Calculated properties

[r²SCAN+DMFT at 600 K with a fixed double counting] TbFe₆Ge₄ [R3̄m], double counting: fixed, bands: r2scan, kelvin: 600: resistivity change with the assumed scattering rate scaled by 0.1 = 4 %, paramagnetic DMFT electronic thermal conductivity at 600 K = 8.5 W/(m K)
[r²SCAN+DMFT at 600 K] KV4O8 [I4/m], double counting: following, bands: r2scan, kelvin: 600: resistivity change with the assumed scattering rate scaled by 0.1 = 12 %, paramagnetic DMFT electronic thermal conductivity at 600 K = 1.4 W/(m K)
[r²SCAN+DMFT at 600 K] V₄O₅ [I4/m], double counting: following, bands: r2scan, kelvin: 600: resistivity change with the assumed scattering rate scaled by 0.1 = 7 %, paramagnetic-state power factor at 600 K from dynamical mean-field theory = 6.0 μW/(cm K²), paramagnetic DMFT electronic thermal conductivity at 600 K = 3.6 W/(m K)
[r²SCAN+DMFT at 600 K with a fixed double counting] MnFeAl₂ [I4/mmm], double counting: fixed, bands: r2scan, kelvin: 600: resistivity change with the assumed scattering rate scaled by 0.1 = 16 %, paramagnetic-state power factor at 600 K from dynamical mean-field theory = 1.0 μW/(cm K²), paramagnetic DMFT electronic thermal conductivity at 600 K = 10.4 W/(m K)
[r²SCAN+DMFT at 600 K with a fixed double counting] antiperovskite Mn3CuN [Pm-3m], double counting: fixed, bands: r2scan, kelvin: 600: resistivity change with the assumed scattering rate scaled by 0.1 = 1 %, paramagnetic-state power factor at 600 K from dynamical mean-field theory = 0.0 μW/(cm K²), paramagnetic DMFT electronic thermal conductivity at 600 K = 6.5 W/(m K)
[r²SCAN+DMFT at 600 K with a fixed double counting] CsFe4Te4 [Cmmm], double counting: fixed, bands: r2scan, kelvin: 600: resistivity change with the assumed scattering rate scaled by 0.1 = 2 %, paramagnetic DMFT electronic thermal conductivity at 600 K = 1.6 W/(m K)
[PBEsol+DMFT at 600 K with a fixed double counting] Fe₃Co₂NiSi₂ [R3m], double counting: fixed, bands: pbesol, kelvin: 600: resistivity change with the assumed scattering rate scaled by 0.1 = 4 %, paramagnetic-state power factor at 600 K from dynamical mean-field theory = 5.8 μW/(cm K²), paramagnetic DMFT electronic thermal conductivity at 600 K = 9.4 W/(m K)
[r²SCAN+DMFT at 600 K with a fixed double counting] Mg₂Fe₃GeSi₂N₈ [P1]: resistivity change with the assumed scattering rate scaled by 0.1 = 15 %, paramagnetic-state power factor at 600 K from dynamical mean-field theory = 0.2 μW/(cm K²), paramagnetic DMFT electronic thermal conductivity at 600 K = 1.0 W/(m K)
[r²SCAN+DMFT at 600 K] NiPtO₂ [R3̄m], double counting: following, bands: r2scan, kelvin: 600: resistivity change with the assumed scattering rate scaled by 0.1 = 84 %
[PBEsol+DMFT at 600 K with a fixed double counting] full-Heusler Co₂TiSn, double counting: fixed, bands: pbesol, kelvin: 600: resistivity change with the assumed scattering rate scaled by 0.1 = 27 %, paramagnetic-state power factor at 600 K from dynamical mean-field theory = 7.0 μW/(cm K²), paramagnetic DMFT electronic thermal conductivity at 600 K = 7.1 W/(m K)
[r²SCAN+DMFT at 600 K with a fixed double counting] V₂Fe₄GeSi [Pmmm]: resistivity change with the assumed scattering rate scaled by 0.1 = 25 %, paramagnetic DMFT electronic thermal conductivity at 600 K = 17.3 W/(m K)
[r²SCAN+DMFT at 600 K with a fixed double counting] tetragonal MnFeAs, double counting: fixed, bands: r2scan, kelvin: 600: resistivity change with the assumed scattering rate scaled by 0.1 = 2 %, paramagnetic-state power factor at 600 K from dynamical mean-field theory = 0.4 μW/(cm K²), paramagnetic DMFT electronic thermal conductivity at 600 K = 6.5 W/(m K)
[r²SCAN+DMFT at 600 K with a fixed double counting] ScFe [Pm3̄m], double counting: fixed, bands: r2scan, kelvin: 600: resistivity change with the assumed scattering rate scaled by 0.1 = 71 %
[r²SCAN+DMFT at 600 K with a fixed double counting] Co₇As [P6̄m2], double counting: fixed, bands: r2scan, kelvin: 600: resistivity change with the assumed scattering rate scaled by 0.1 = 38 %, paramagnetic-state power factor at 600 K from dynamical mean-field theory = 0.0 μW/(cm K²), paramagnetic DMFT electronic thermal conductivity at 600 K = 21.9 W/(m K)
[r²SCAN+DMFT at 600 K with a fixed double counting] Fe₆Si₆H [P2₁], double counting: fixed, bands: r2scan, kelvin: 600: resistivity change with the assumed scattering rate scaled by 0.1 = 41 %, paramagnetic DMFT electronic thermal conductivity at 600 K = 2.5 W/(m K)
[r²SCAN+DMFT at 600 K with a fixed double counting] FePd₆ [C2/m]: resistivity change with the assumed scattering rate scaled by 0.1 = 47 %
[r²SCAN+DMFT at 600 K with a fixed double counting] Co₂B [I4/mcm], double counting: fixed, bands: r2scan, kelvin: 600: resistivity change with the assumed scattering rate scaled by 0.1 = 46 %
[r²SCAN+DMFT at 600 K with J = 1 eV and a fixed double counting] ErCoGe [P6̄2m], j: 1.0, double counting: fixed, bands: r2scan, kelvin: 600: resistivity change with the assumed scattering rate scaled by 0.1 = 53 %
[r²SCAN+DMFT at 600 K with a fixed double counting] Fe₃CoSi₄ [R3], double counting: fixed, bands: r2scan, kelvin: 600: resistivity change with the assumed scattering rate scaled by 0.1 = 47 %
[r²SCAN+DMFT at 600 K with a fixed double counting] FeZn₃ [P6₃/mmc], double counting: fixed, bands: r2scan, kelvin: 600: resistivity change with the assumed scattering rate scaled by 0.1 = 20 %, paramagnetic DMFT electronic thermal conductivity at 600 K = 12.0 W/(m K)
[r²SCAN+DMFT at 600 K with a fixed double counting] CrFe₃Si₄ [Im3̄m]: resistivity change with the assumed scattering rate scaled by 0.1 = 71 %
[r²SCAN+DMFT at 600 K] V₃O₇ [I4/mmm]: resistivity change with the assumed scattering rate scaled by 0.1 = 48 %
[r²SCAN+DMFT at 600 K with a fixed double counting] tetragonal Mn₂B [I4/mcm], double counting: fixed, bands: r2scan, kelvin: 600: resistivity change with the assumed scattering rate scaled by 0.1 = 65 %
[r²SCAN+DMFT at 600 K with a fixed double counting] SrLaRhRuO₆ [Pm], double counting: fixed, bands: r2scan, kelvin: 600: resistivity change with the assumed scattering rate scaled by 0.1 = 6 %, paramagnetic-state power factor at 600 K from dynamical mean-field theory = 0.2 μW/(cm K²), paramagnetic DMFT electronic thermal conductivity at 600 K = 0.7 W/(m K)